{"formula": "Ga(NMe2)3 adsorbed on amorphous InGaZnO4 with 6.9 OH per nm²", "case": "adsorbed without dissociation, 0.86/nm²", "xc": "r2SCAN+rVV10", "remark": "one small patch, and a learned potential made the glass; the surface is metastable, as it has a lower form; a bond of the surface opens", "closest bonding distance of adsorbate N to surface Ga [Å]": 2.00, "closest bonding distance of adsorbate Ga to surface O [Å]": 1.85, "shortest donor-H-to-acceptor distance in O-H···N hydrogen bonds from the surface [Å]": 1.46, "largest Δr(Ga–N) upon adsorption [Å]": 0.185, "largest Δr(C–N) upon adsorption [Å]": 0.039}